Simulation summary

scalar-relativistic r2SCAN run on free pair of neutral neon and barium atoms, energetically most favorable electronic state identified finished: E(next) − E(lowest) for the electron configurations found at R = 1.6 Å = 0.63 eV, E(next) − E(lowest) for the electron configurations found at R = 1.8 Å = 0.61 eV, E(next) − E(lowest) for the electron configurations found at R = 2 Å = 0.55 eV, E(next) − E(lowest) for the electron configurations found at R = 2.2 Å = 0.51 eV, E(next) − E(lowest) for the electron configurations found at R = 2.4 Å = 0.47 eV, E(next) − E(lowest) for the electron configurations found at R = 2.6 Å = 0.46 eV
scalar-relativistic r2SCAN run on free pair of neutral rhenium and mercury atoms, energetically most favorable electronic state identified finished: E(next) − E(lowest) for the electron configurations found at R = 2 Å = 0.03 eV, E(next) − E(lowest) for the electron configurations found at R = 2.2 Å = 0.06 eV, E(next) − E(lowest) for the electron configurations found at R = 2.4 Å = 0.19 eV, E(next) − E(lowest) for the electron configurations found at R = 2.6 Å = 0.36 eV, E(next) − E(lowest) for the electron configurations found at R = 2.8 Å = 0.55 eV
scalar-relativistic r2SCAN run on free pair of neutral bromine and tin atoms, energetically most favorable electronic state identified finished: E(next) − E(lowest) for the electron configurations found at R = 0.3 Å = 0.25 eV, E(next) − E(lowest) for the electron configurations found at R = 0.35 Å = 0.40 eV, E(next) − E(lowest) for the electron configurations found at R = 0.45 Å = 0.77 eV, E(next) − E(lowest) for the electron configurations found at R = 0.5 Å = 0.14 eV, E(next) − E(lowest) for the electron configurations found at R = 0.6 Å = 0.03 eV, E(next) − E(lowest) for the electron configurations found at R = 0.7 Å = 0.19 eV
scalar-relativistic r2SCAN run on free pair of neutral helium and osmium atoms, energetically most favorable electronic state identified finished: E(next) − E(lowest) for the electron configurations found at R = 2.4 Å = 0.15 eV, E(next) − E(lowest) for the electron configurations found at R = 2.6 Å = 0.18 eV, E(next) − E(lowest) for the electron configurations found at R = 2.8 Å = 0.06 eV, E(next) − E(lowest) for the electron configurations found at R = 3 Å = 0.04 eV
scalar-relativistic r2SCAN run on free pair of neutral helium and gallium atoms, energetically most favorable electronic state identified finished: E(next) − E(lowest) for the electron configurations found at R = 0.2 Å = 0.85 eV, E(next) − E(lowest) for the electron configurations found at R = 0.25 Å = 0.72 eV, E(next) − E(lowest) for the electron configurations found at R = 0.3 Å = 0.67 eV, E(next) − E(lowest) for the electron configurations found at R = 0.35 Å = 0.64 eV, E(next) − E(lowest) for the electron configurations found at R = 0.4 Å = 0.58 eV, E(next) − E(lowest) for the electron configurations found at R = 0.45 Å = 0.46 eV
scalar-relativistic r2SCAN run on free pair of neutral hydrogen and gallium atoms, energetically most favorable electronic state identified finished: E(next) − E(lowest) for the electron configurations found at R = 0.25 Å = 0.55 eV, E(next) − E(lowest) for the electron configurations found at R = 0.3 Å = 0.61 eV, E(next) − E(lowest) for the electron configurations found at R = 0.35 Å = 0.66 eV, E(next) − E(lowest) for the electron configurations found at R = 0.4 Å = 0.71 eV, E(next) − E(lowest) for the electron configurations found at R = 0.45 Å = 0.63 eV, E(next) − E(lowest) for the electron configurations found at R = 0.5 Å = 0.51 eV
scalar-relativistic r2SCAN run on free pair of neutral tantalum and rhenium atoms, energetically most favorable electronic state identified finished: E(next) − E(lowest) for the electron configurations found at R = 1.6 Å = 0.83 eV, E(next) − E(lowest) for the electron configurations found at R = 2 Å = 0.30 eV
scalar-relativistic r2SCAN run on free pair of neutral lithium and beryllium atoms, energetically most favorable electronic state identified finished: E(next) − E(lowest) for the electron configurations found at R = 1.8 Å = 0.17 eV, E(next) − E(lowest) for the electron configurations found at R = 2 Å = 0.16 eV, E(next) − E(lowest) for the electron configurations found at R = 2.2 Å = 0.40 eV
scalar-relativistic r2SCAN run on free pair of neutral chlorine and zirconium atoms, energetically most favorable electronic state identified finished: E(next) − E(lowest) for the electron configurations found at R = 0.25 Å = 0.06 eV, E(next) − E(lowest) for the electron configurations found at R = 0.3 Å = 0.08 eV, E(next) − E(lowest) for the electron configurations found at R = 0.35 Å = 0.01 eV, E(next) − E(lowest) for the electron configurations found at R = 0.6 Å = 0.78 eV, E(next) − E(lowest) for the electron configurations found at R = 0.7 Å = 0.15 eV, E(next) − E(lowest) for the electron configurations found at R = 0.8 Å = 0.54 eV
scalar-relativistic r2SCAN run on free pair of neutral cobalt and yttrium atoms, energetically most favorable electronic state identified finished: E(next) − E(lowest) for the electron configurations found at R = 1.3 Å = 0.78 eV, E(next) − E(lowest) for the electron configurations found at R = 1.4 Å = 0.76 eV, E(next) − E(lowest) for the electron configurations found at R = 1.5 Å = 0.80 eV, E(next) − E(lowest) for the electron configurations found at R = 1.6 Å = 0.87 eV, E(next) − E(lowest) for the electron configurations found at R = 2 Å = 0.34 eV
scalar-relativistic r2SCAN run on free pair of neutral carbon and sulfur atoms, energetically most favorable electronic state identified (remark: the basis may hold a barely bound electron too tightly) finished: E(next) − E(lowest) for the electron configurations found at R = 0.15 Å = 0.09 eV
scalar-relativistic r2SCAN run on an isolated pair of neutral Cd and W atoms, lowest electronic state found finished: E(next) − E(lowest) for the electron configurations found at R = 1.5 Å = 0.18 eV, E(next) − E(lowest) for the electron configurations found at R = 1.6 Å = 0.35 eV, E(next) − E(lowest) for the electron configurations found at R = 1.8 Å = 0.11 eV, E(next) − E(lowest) for the electron configurations found at R = 2 Å = 0.65 eV
scalar-relativistic r2SCAN run on an isolated pair of neutral La and Pt atoms, lowest electronic state found finished: E(next) − E(lowest) for the electron configurations found at R = 1.1 Å = 0.34 eV, E(next) − E(lowest) for the electron configurations found at R = 1.2 Å = 0.43 eV, E(next) − E(lowest) for the electron configurations found at R = 1.3 Å = 0.41 eV, E(next) − E(lowest) for the electron configurations found at R = 1.4 Å = 0.31 eV, E(next) − E(lowest) for the electron configurations found at R = 1.5 Å = 0.16 eV, E(next) − E(lowest) for the electron configurations found at R = 1.6 Å = 0.01 eV
scalar-relativistic r2SCAN run on free pair of neutral beryllium and tin atoms, energetically most favorable electronic state identified finished: E(next) − E(lowest) for the electron configurations found at R = 0.8 Å = 0.26 eV, E(next) − E(lowest) for the electron configurations found at R = 0.9 Å = 0.58 eV, E(next) − E(lowest) for the electron configurations found at R = 1 Å = 0.72 eV, E(next) − E(lowest) for the electron configurations found at R = 1.1 Å = 0.69 eV, E(next) − E(lowest) for the electron configurations found at R = 1.2 Å = 0.70 eV, E(next) − E(lowest) for the electron configurations found at R = 1.3 Å = 0.47 eV
scalar-relativistic r2SCAN run on free pair of neutral molybdenum and hafnium atoms, energetically most favorable electronic state identified finished: E(next) − E(lowest) for the electron configurations found at R = 0.35 Å = 0.01 eV, E(next) − E(lowest) for the electron configurations found at R = 0.4 Å = 0.34 eV, E(next) − E(lowest) for the electron configurations found at R = 1.5 Å = 0.65 eV, E(next) − E(lowest) for the electron configurations found at R = 1.6 Å = 0.06 eV, E(next) − E(lowest) for the electron configurations found at R = 1.8 Å = 0.33 eV, E(next) − E(lowest) for the electron configurations found at R = 2 Å = 0.56 eV
scalar-relativistic r2SCAN run on free pair of neutral cesium and lanthanum atoms, energetically most favorable electronic state identified finished: E(next) − E(lowest) for the electron configurations found at R = 0.35 Å = 0.15 eV, E(next) − E(lowest) for the electron configurations found at R = 0.4 Å = 0.04 eV, E(next) − E(lowest) for the electron configurations found at R = 0.45 Å = 0.72 eV, E(next) − E(lowest) for the electron configurations found at R = 0.7 Å = 0.62 eV, E(next) − E(lowest) for the electron configurations found at R = 0.8 Å = 0.30 eV, E(next) − E(lowest) for the electron configurations found at R = 0.9 Å = 0.48 eV
scalar-relativistic r2SCAN run on free pair of neutral chromium and iridium atoms, energetically most favorable electronic state identified finished: E(next) − E(lowest) for the electron configurations found at R = 0.9 Å = 0.72 eV, E(next) − E(lowest) for the electron configurations found at R = 1 Å = 0.36 eV, E(next) − E(lowest) for the electron configurations found at R = 1.1 Å = 0.11 eV, E(next) − E(lowest) for the electron configurations found at R = 1.2 Å = 0.23 eV, E(next) − E(lowest) for the electron configurations found at R = 1.3 Å = 0.54 eV, E(next) − E(lowest) for the electron configurations found at R = 1.4 Å = 0.81 eV
scalar-relativistic r2SCAN run on free pair of neutral lithium and tantalum atoms, energetically most favorable electronic state identified finished: E(next) − E(lowest) for the electron configurations found at R = 1.3 Å = 0.41 eV, E(next) − E(lowest) for the electron configurations found at R = 1.4 Å = 0.25 eV, E(next) − E(lowest) for the electron configurations found at R = 1.5 Å = 0.10 eV, E(next) − E(lowest) for the electron configurations found at R = 1.6 Å = 0.02 eV, E(next) − E(lowest) for the electron configurations found at R = 1.8 Å = 0.37 eV, E(next) − E(lowest) for the electron configurations found at R = 2 Å = 0.52 eV
scalar-relativistic r2SCAN run on free pair of neutral rubidium and lutetium atoms, energetically most favorable electronic state identified finished: E(next) − E(lowest) for the electron configurations found at R = 0.4 Å = 0.32 eV, E(next) − E(lowest) for the electron configurations found at R = 0.45 Å = 0.47 eV, E(next) − E(lowest) for the electron configurations found at R = 0.5 Å = 0.08 eV, E(next) − E(lowest) for the electron configurations found at R = 0.6 Å = 0.58 eV, E(next) − E(lowest) for the electron configurations found at R = 0.7 Å = 0.50 eV, E(next) − E(lowest) for the electron configurations found at R = 0.8 Å = 0.85 eV
scalar-relativistic r2SCAN run on free pair of neutral copper and cesium atoms, energetically most favorable electronic state identified finished: E(next) − E(lowest) for the electron configurations found at R = 1.3 Å = 0.85 eV, E(next) − E(lowest) for the electron configurations found at R = 1.4 Å = 0.81 eV, E(next) − E(lowest) for the electron configurations found at R = 1.5 Å = 0.81 eV, E(next) − E(lowest) for the electron configurations found at R = 1.6 Å = 0.85 eV
scalar-relativistic r2SCAN run on free pair of neutral molybdenum and ruthenium atoms, energetically most favorable electronic state identified finished: E(next) − E(lowest) for the electron configurations found at R = 0.8 Å = 0.74 eV, E(next) − E(lowest) for the electron configurations found at R = 0.9 Å = 0.55 eV, E(next) − E(lowest) for the electron configurations found at R = 1 Å = 0.27 eV, E(next) − E(lowest) for the electron configurations found at R = 1.1 Å = 0.08 eV, E(next) − E(lowest) for the electron configurations found at R = 1.2 Å = 0.14 eV, E(next) − E(lowest) for the electron configurations found at R = 1.3 Å = 0.10 eV
scalar-relativistic r2SCAN run on an isolated pair of neutral Pd and Tl atoms, lowest electronic state found finished: E(next) − E(lowest) for the electron configurations found at R = 0.4 Å = 0.73 eV, E(next) − E(lowest) for the electron configurations found at R = 0.45 Å = 0.06 eV, E(next) − E(lowest) for the electron configurations found at R = 0.5 Å = 0.80 eV, E(next) − E(lowest) for the electron configurations found at R = 0.9 Å = 0.34 eV, E(next) − E(lowest) for the electron configurations found at R = 1.2 Å = 0.84 eV, E(next) − E(lowest) for the electron configurations found at R = 1.3 Å = 0.15 eV
scalar-relativistic r2SCAN run on free pair of neutral scandium and gallium atoms, energetically most favorable electronic state identified finished: E(next) − E(lowest) for the electron configurations found at R = 1.4 Å = 0.63 eV, E(next) − E(lowest) for the electron configurations found at R = 1.5 Å = 0.48 eV, E(next) − E(lowest) for the electron configurations found at R = 1.6 Å = 0.27 eV, E(next) − E(lowest) for the electron configurations found at R = 1.8 Å = 0.22 eV, E(next) − E(lowest) for the electron configurations found at R = 2 Å = 0.01 eV, E(next) − E(lowest) for the electron configurations found at R = 2.2 Å = 0.08 eV
scalar-relativistic r2SCAN run on an isolated pair of neutral H and Mn atoms, lowest electronic state found finished: E(next) − E(lowest) for the electron configurations found at R = 0.05 Å = 0.05 eV, E(next) − E(lowest) for the electron configurations found at R = 0.07 Å = 0.11 eV, E(next) − E(lowest) for the electron configurations found at R = 0.1 Å = 0.21 eV, E(next) − E(lowest) for the electron configurations found at R = 0.125 Å = 0.21 eV, E(next) − E(lowest) for the electron configurations found at R = 0.15 Å = 0.17 eV, E(next) − E(lowest) for the electron configurations found at R = 0.2 Å = 0.13 eV